bcc Mo symmetric tilt Σ9 (221)/[1$\bar{1}$0] GB with Hf solute, substituting for Mo 3.8 Å from the boundary plane, one solute atom per 0.89 nm² / DFT-r2SCAN (remark: this method missed its lab check) / segregation energy relative to a substitutional site in bulk Mo (negative = favorable segregation) -0.05 eV